Simulation summary

With PET-MAD-S 1.6 (machine-learned potential), we obtain for ordered Al0.25Ga0.75P (space group P-43m) (+1.2% biaxial strain in the (001) plane) an atomic volume of 20.6 Å3/atom.
With PET-MAD-S 1.6 (machine-learned potential), we obtain for WPdSi (space group Pnma) (+1% biaxial strain in the (001) plane) (remark: doubtful: it relaxed to a cell whose proportions differ from the given one's by over 8%) an atomic volume of 14.7 Å3/atom.
With DFT-PBE, we obtain for C4CoPr2 (space group Ibam) an atomic volume of 14.7 Å3/atom.
With GFN1-xTB (tight binding), we obtain for zinc-blende Si0.5Sn0.5 an atomic volume of 27.4 Å3/atom.
With PBE+U, we obtain for MnO14Si5Sr3 (space group P321) an atomic volume of 13.1 Å3/atom.
With DFT-PBE, we obtain for GaO6Sc3 (space group R-3) (at 3 GPa) an atomic volume of 11.8 Å3/atom.
Calculations on Cu3Ni3Sn2 (space group Pm) with PET-OMat-S (machine-learned potential) yield an atomic volume of 13.6 Å3/atom.
With rigid-ion Morse (force field), we obtain for ordered Sn0.5Si0.5O2 (space group P-3m1) an atomic volume of 22.3 Å3/atom.
Calculations on FeMnTiV (space group P4mm) with DFT-PBEsol yield an atomic volume of 12.0 Å3/atom.
With DFT (LDA), we obtain for nickel diiodide (space group R-3m) (at 3 GPa) (remark: doubtful) an atomic volume of 23.5 Å3/atom.
With rigid-ion Morse (force field), we obtain for titanium orthosilicate (space group P2) (-1.2% uniaxial strain along [010]) an atomic volume of 16.2 Å3/atom.
With DFT-PBE, we obtain for B2 AlCo an atomic volume of 11.6 Å3/atom.
Calculations on Al3Sn (space group Pm-3n) with WC yield an atomic volume of 19.7 Å3/atom.
Calculations on μ-Co6Nb7 with DFT-PBE yield an atomic volume of 14.3 Å3/atom.
Calculations on AlIn2P3 (space group P3m1) with GFN1-xTB (tight binding) yield an atomic volume of 24.6 Å3/atom.
With DFT-PBEsol, we obtain for Pd2Co3Si10 (space group R-3m) an atomic volume of 13.7 Å3/atom.